Calculated properties

Within DFT-LDA, As2 B2 Ga1 Sb1 (Cm, No. 8) is found to have a mean density of states in a window of roughly ±0.4 eV centred on EF of 0.116 states/eV per atom.

A neutral La vacancy (14-fold site) in La9Co2Sn3 (P-3m1) (28-atom cell) was studied in DFT (PBEsol), where its mean density of states in a window of roughly ±0.4 eV centred on EF equals 0.895 states/eV per atom.

Ti4N3 (Cmmm) was studied in OFR2, where its mean density of states in a window of roughly ±0.4 eV centred on EF equals 0.494 states/eV per atom.

ZrIrP (zirconium iridium phosphide) (P31m, No. 157) was studied in r2SCAN+rVV10, where its mean density of states in a window of roughly ±0.4 eV centred on EF equals 0.519 states/eV per atom.

YbAgGe (ytterbium silver germanide) (P-62m, No. 189) was studied in r2SCAN meta-GGA (remark: doubtful), where its mean density of states in a window of roughly ±0.4 eV centred on EF equals 4.141 states/eV per atom.

Within TM, Mn3Fe2Ge3 (Fmmm) is found to have a mean density of states in a window of roughly ±0.4 eV centred on EF of 0.628 states/eV per atom, a spin polarization near the Fermi level of -23.49 % and a largest on-site spin moment of 2.189 Bohr magnetons.

Neutral Co_Au in intermetallic ZrCo4Au (F-43m, No. 216) (24-atom host supercell) was studied in r2SCAN meta-GGA, where its mean density of states in a window of roughly ±0.4 eV centred on EF equals 0.983 states/eV per atom, its spin polarization near the Fermi level equals -55.44 %, its total spin magnetic moment of the cell equals 26.58 Bohr magnetons and its largest on-site spin moment equals 1.930 Bohr magnetons.

Within HSE06 hybrid DFT, intermetallic LaRh4Sn6 (I-42m, No. 121) is found to have a mean density of states in a window of roughly ±0.4 eV centred on EF of 0.320 states/eV per atom.

TiMo2Si2C5 (R3m) was studied in HSE06 hybrid DFT, where its mean density of states in a window of roughly ±0.4 eV centred on EF equals 0.297 states/eV per atom.

Within DFT (PBEsol), neutral Sc_Sr in Sr2ScRuO6 (strontium scandium ruthenium oxide) (R-3, No. 148) (30-atom host supercell) (remark: not the ground state) is found to have a mean density of states in a window of roughly ±0.4 eV centred on EF of 0.254 states/eV per atom, a spin polarization near the Fermi level of -44.48 %, a total spin magnetic moment of the cell of 7.998 Bohr magnetons and a largest on-site spin moment of 1.487 Bohr magnetons.

Neutral Vac_La (next to 2 Ag and 10 Si) in La2AgSi3 (lanthanum silver silicide) (Fmmm, No. 69) (24-atom host supercell) was studied in N12, where its mean density of states in a window of roughly ±0.4 eV centred on EF equals 0.464 states/eV per atom.

Within MVS, Al1 As1 Ga2 N2 (P3m1, No. 156) is found to have a mean density of states in a window of roughly ±0.4 eV centred on EF of 0.085 states/eV per atom.